DFT results

Compound & Case & Functional & Remark & Result \\
\hline
Sb in place of one Ti atom 4.2 Å below the Si-terminated C49-TiSi2(021) surface & axes a < c < b & RPBE on rescaled rev-vdW-DF2 geometries & the same calculation in rev-vdW-DF2 missed its lab check on pure metals; the real surface would probably be partly covered by its own adatoms & substitution energy (Sb taken from gaseous SbH3 minus 3/2 H2, Ti returned to solid Ti) 4.65 eV \\
clean Ge(111)-2x2, adatom model & reaction SiH3Cl(g) → SiH3* + Cl* (dissociative adsorption; SiH3 goes to the Ge rest atom and Cl to the Ge adatom) at an adatom and the nearest rest atom (bare Ge and bare Ge), surface cell area 1.66 nm² & r2SCAN+rVV10 & this method missed its lab check on barriers & activation barrier (from the adsorbed state) 0.34 eV; transition-state energy (relative to the separated reactants) 0.00 eV; reverse barrier 1.02 eV; overall barrier (largest rise from any state to a later one) 0.34 eV \\